Crystal & Space group & Case & Method & Computed bandgap [eV] \\
\hline
Ge2SbBiSe5 & - & sheet, two layers, parallel, Se over Sb & DFT (LDA) & 0.36 \\
In3GaAs2P2 & Pm, no. 6 & 2/2 superlattice & DFT-HSE06 & 0.85 \\
AsSbSe2Te & - & sheet, two layers, turned 180°, Se over Te & DFT (LDA) & 0.39 \\
PtSe2 & - & sheet, two layers, parallel, Se over a deeper Se & PBE+D3(BJ) & 0.20 \\
ordered PtGe0.5Si0.5 & Pmn2_1, no. 31 & - & DFT-PBEsol & 0.00 \\
Sb2SSeTe & - & 2D form, bilayer, parallel stacking, Te over Sb & HSE03 & 0.39 \\
YGaSc4N6 & P2/m, no. 10 & 1/1 superlattice & DFT-HSE06 & 1.37 \\
ordered Zn0.5Cd0.5Te & P-4m2, no. 115 & - & BLYP & 0.87 \\